Computed values

wurtzite gallium mononitride, Ca-F pair (Ca_Ga–Fᵢ), charge -1, spin 1/2, about C1 symmetry, nucleus: Ga with 4 N at 1.89 to 1.94 Å, 1.89 Å from the atom with the most spin
functional: r2SCAN on HSE06 geometries
e²qQ/h for ⁶⁹Ga: 17.9 MHz
∫(ρ↑ − ρ↓) dV over the atom's Voronoi cell: -0.003 electrons